Simulation summary

4H-SiC:B (P63mc, [B] = 1.0×10²¹ cm⁻³, 2.08% of C sites), periodic array of neutral dopants, site beside 4 Si (quasi-cubic), at the undoped r2SCAN lattice, a competing form, moved to the site beside 4 Si (hexagonal), site symmetry 3m by r2SCAN (remark: not checked against measurements) -> energy relative to the preferred form with site symmetry 3m 0.06 eV, mean nearest-neighbor distance of B 1.930 Å, shortest nearest-neighbor distance of B 1.926 Å, longest nearest-neighbor distance of B 1.931 Å, displacement of B from the lattice site 0.01 Å, magnetic moment per dopant 0.61 μB
4H-SiC:Bi (P63mc, [Bi] = 1.3×10²¹ cm⁻³, 2.78% of Si sites), periodic array of neutral dopants, site beside 4 C (quasi-cubic), at the undoped r2SCAN lattice, a competing form, moved to the site beside 4 C (hexagonal), site symmetry 3m by r2SCAN (remark: not checked against measurements) -> energy relative to the preferred form with site symmetry 3m 0.09 eV, mean nearest-neighbor distance of Bi 2.145 Å, shortest nearest-neighbor distance of Bi 2.142 Å, longest nearest-neighbor distance of Bi 2.154 Å, displacement of Bi from the lattice site 0.00 Å
aluminum-doped 4H-SiC (P6_3mc) with [Al_C] = 7.6×10²⁰ cm⁻³ (1.56% of that sublattice), periodic array of neutral dopants, site beside 4 Si (hexagonal), at the undoped r2SCAN lattice, a competing form, moved to the site beside 4 Si (quasi-cubic), site symmetry 3m by r2SCAN (remark: not checked against measurements) -> energy relative to the preferred form with site symmetry 3m 0.00 eV, mean nearest-neighbor distance of Al 2.200 Å, shortest nearest-neighbor distance of Al 2.173 Å, longest nearest-neighbor distance of Al 2.209 Å, displacement of Al from the lattice site 0.05 Å, magnetic moment per dopant 1 μB
4H-SiC:Al (P63mc, [Al] = 1.3×10²¹ cm⁻³, 2.78% of Si sites), periodic array of neutral dopants, site beside 4 C (hexagonal), at the undoped r2SCAN lattice, a competing form, moved to the site beside 4 C (quasi-cubic), site symmetry 3m by r2SCAN (remark: not checked against measurements) -> energy relative to the preferred form with site symmetry 3m 0.00 eV, mean nearest-neighbor distance of Al 1.973 Å, shortest nearest-neighbor distance of Al 1.969 Å, longest nearest-neighbor distance of Al 1.974 Å, displacement of Al from the lattice site 0.00 Å
H-doped ZnO (P63mc, 6.25% of O sites substituted, 2.6×10²¹ cm⁻³), periodic array of neutral dopants, at the undoped r2SCAN lattice, a competing form, site symmetry m by r2SCAN (remark: not checked against measurements) -> energy relative to the preferred form with site symmetry 3m 0.00 eV, mean nearest-neighbor distance of H 2.019 Å, shortest nearest-neighbor distance of H 1.940 Å, longest nearest-neighbor distance of H 2.122 Å, displacement of H from the lattice site 0.05 Å
4H-SiC:Sn (P63mc, [Sn] = 1.3×10²¹ cm⁻³, 2.78% of Si sites), periodic array of neutral dopants, site beside 4 C (hexagonal), at the undoped r2SCAN lattice, a competing form, moved to the site beside 4 C (quasi-cubic), site symmetry 3m by r2SCAN (remark: not checked against measurements) -> energy relative to the preferred form with site symmetry 3m 0.04 eV, mean nearest-neighbor distance of Sn 2.078 Å, shortest nearest-neighbor distance of Sn 2.076 Å, longest nearest-neighbor distance of Sn 2.085 Å, displacement of Sn from the lattice site 0.01 Å
boron-doped 4H-SiC (P6_3mc) with [B_Si] = 3.8×10²⁰ cm⁻³ (0.781% of that sublattice), periodic array of neutral dopants, site beside 4 C (hexagonal), at the undoped r2SCAN lattice, a competing form, moved to the site beside 4 C (quasi-cubic), site symmetry 3m by r2SCAN (remark: not checked against measurements) -> energy relative to the preferred form with site symmetry 3m 0.03 eV, mean nearest-neighbor distance of B 1.765 Å, shortest nearest-neighbor distance of B 1.743 Å, longest nearest-neighbor distance of B 1.772 Å, displacement of B from the lattice site 0.03 Å
R3m-phase InGaZnO4 doped on the Ga site at B/(B + Ga) = 25 at.% (3.1×10²¹ B atoms/cm³), crystal with Ga and Zn in separate layers, periodic array of neutral dopants, at the undoped r2SCAN lattice, a competing form, site symmetry 3m by r2SCAN (remark: not checked against measurements) -> energy relative to the preferred form with site symmetry 3m 0.48 eV, mean nearest-neighbor distance of B 1.774 Å, shortest nearest-neighbor distance of B 1.502 Å, longest nearest-neighbor distance of B 2.644 Å, displacement of B from the lattice site 0.45 Å